quartz (silicon(IV) oxide) in P3_221, As_Si–B_Si pair, charge 0, C1 symmetry, local vibrational mode: the 2nd highest of 3, in a phonon gap / r2SCAN (remark: its lab check passed, but had no case like this; the structure may be metastable in r2SCAN) / harmonic wavenumber: 942 cm-1 / harmonic wavenumber (¹⁰B in place of ¹¹B at the defect's B): 946 cm-1 / harmonic wavenumber (¹⁸O in place of ¹⁶O at an O 1.73 Å from the defect's B): 907 cm-1
otherwise hydrogen-terminated Si(110) surface, band of the umbrella of SiH3 bonded to Si (one mode per cell) at the reacting site after the step Si2H6(g) → Si2H5* + H* (at two bonded surface atoms (bare Si and bare Si)), cell area 1.3 nm² / rev-vdW-DF2 (remark: the product may have lower forms) / harmonic wavenumber: 839 cm-1